DFT results

At the RPBE at r2SCAN's lattice level, Al on Mg's site next to B on Mg's site in MgO (Fm-3m) (charge +1, Cs symmetry) shows a mean distance from B to 3 O neighbours (for the defect's B) of 1.545 Å and a mean distance from Al to 4 O neighbours (for the defect's Al) of 1.950 Å.